DFT results

* tetragonal TiZrHf₂N (space group P4/mmm): r2SCAN volume 17 A^3/atom
* Pr3Si6N11 (space group P4bm): r2SCAN stiffness coefficient c11 314 GPa, stiffness coefficient c12 133 GPa, stiffness coefficient c13 72.8 GPa, stiffness coefficient c33 293 GPa, stiffness coefficient c44 95.4 GPa, stiffness coefficient c66 146 GPa
* Ba2InGa4Sn3 (space group P-4m2): r2SCAN product of resistivity and electron mean free path along the least favourable axis 196 ×10⁻¹⁶ Ω m²
* monoclinic Ba₂P₆O₁₇ (space group P2₁/c): HSE06 calculated band gap E_g 7.1 eV
* rhombohedral LiK₃Rb₄Br₈ (space group R3̄m): r2SCAN r2SCAN gap without SOC 4.91 eV
* orthorhombic Cu₂AgYSr₂O₇ (space group Ima2): r2SCAN d_NN(Cu–O) 1.91 angstrom, d_NN(Ag–O) 2.05 angstrom, d_NN(Y–O) 2.37 angstrom, d_NN(Sr–O) 2.39 angstrom
* Y8Rh5C12 (space group C2/m): r2SCAN rigidity modulus 62.0 GPa, elastic modulus 158 GPa, Poisson's coefficient ν 0.27, density 6.22 g cm⁻³, bulk modulus B 113 GPa, universal elastic anisotropy index 0.52
* Nb3CrFe8 (space group R3m): r2SCAN density of states at the Fermi energy 0.64 per eV per atom
* orthorhombic OsGdB₄ (space group Pbam): r2SCAN size of the spin moment per gadolinium atom with spin-orbit interaction included 6.90 μ_B
* trigonal Cu₄Pt₇Ni (space group P3̄m1): r2SCAN mean Bader effective charge Q_B of Ni 0.44 e, mean Bader effective charge Q_B of Pt -0.26 e, mean Bader effective charge Q_B of Cu 0.35 e
* tetragonal V₂ZrHfAs₂ (space group I4mm): r2SCAN mean Bader effective charge Q_B of Hf 1.33 e, mean Bader effective charge Q_B of Zr 1.34 e, mean Bader effective charge Q_B of V 0.51 e, mean Bader effective charge Q_B of As -1.85 e
* orthorhombic Ni₄Sc₃Si₄ (space group Immm): r2SCAN 3d-projected local density of states at the Fermi level per eV per scandium atom 0.61, 3d-projected local density of states at the Fermi level per eV per nickel atom 0.47, 3p-projected local density of states at the Fermi level per eV per silicon atom 0.31